Cu substituting for Al at the coincidence interface of Al-terminated θ-CuAl2(001) with TiN(001), one antisite atom per 0.72 nm², matched at 1:4 surface cells, rotated by 0°, TiN strained by 0.3% and 0.3% / RPBE (remark: the same calculation in r2SCAN missed its lab check; an idealized interface, with no sites tried inside the TiN) / negative of the Rice–Wang embrittling potency for an antisite atom on the CuAl2 fracture surface 0.13 eV
one In atom on free-standing pristine graphene / RPBE on r2SCAN+rVV10 geometries (remark: the same calculation in r2SCAN+rVV10 missed its lab check; may not be converged) / binding strength at the deepest site, measured from the isolated atom (positive if bound) 0.37 eV / transition-state energy for penetration relative to the free atom 11.36 eV
interstitial O at the asymmetric 52.2° grain boundary (3 -4 0)/(2 -11 10) (Σ75) in fcc Ir, site ranked 3 of 132 from the most stable by a learned potential, 0.9 solute atoms per nm² / DFT-r2SCAN (remark: not checked against measurements) / segregation energy E_seg, referenced to the lowest-energy site in bulk Ir (negative means segregation is favorable) -1.77 eV
gas-phase oxidative addition Pt(CH3)2(cod) + SiH2Cl2 → PtH(SiHCl2)(CH3)2(cod), cod: 1,5-cyclooctadiene / ωB97M-V//ωB97X-D3(BJ) (remark: this method missed its lab check on transition metals' reaction enthalpies) / ΔH of reaction at 298 K -26.4 kJ/mol / reaction Gibbs free energy (T = 100 °C, p = 1 bar) 42.9 kJ/mol / reaction Gibbs free energy (T = 200 °C, p = 1 bar) 62.2 kJ/mol / reaction Gibbs free energy (T = 300 °C, p = 1 bar) 81.4 kJ/mol / reaction Gibbs free energy (T = 400 °C, p = 1 bar) 100.5 kJ/mol
oxygen vacancy in amorphous In–Ga–O (In:Ga = 3:1), mean over sites / HISS (remark: a learned potential made the glass; leaves out levels buried in the valence band, so may be too shallow; some of its traps are shallow in r2SCAN, and may ionise in a larger cell) / filled Kohn-Sham defect level relative to the conduction band minimum, charge 0 -1.45 eV
α-quartz SiO2(0001) surface with 9.7 geminal OH groups per nm², etch step (*O)2SiF2 + SF4(g) → (*O)SiF3 + *OSF3 (SF4 breaking the Si-O back bond), 1.44 nm² cell / HSE06-D3(BJ)//r2SCAN+rVV10 with a ωB97M-V cluster correction (remark: not checked against measurements) / adsorption energy ΔE_ads of the unreacted species (more negative = more strongly bound) -0.49 eV / energy of reaction (infinitely separated reactants to product) 1.61 eV
Si(110) surface with all other sites capped by H, band of the Ge-H stretch of GeH bonded to two Ge (one mode per cell) at the reacting site after the step GeH3* → GeH* + H2(g) (at two bonded surface atoms (Ge-GeH3 and Ge-H)), 1.3 nm² cell / r2SCAN+rVV10 (remark: the product may have lower forms) / ν̃_harm 1921 1/cm / Morse estimate of the anharmonic vibrational wave number 1845 1/cm / harmonic band position after H → D exchange 1368 1/cm
SiH4 on hydroxylated monoclinic HfO2(-111) with 2.3 terminal and 2.3 bridging OH per nm², coverage 0.76 per nm², intact / RPA@PBEsol//r2SCAN+rVV10 (remark: not checked against measurements) / Ead (negative values indicate attraction to the surface) -0.24 eV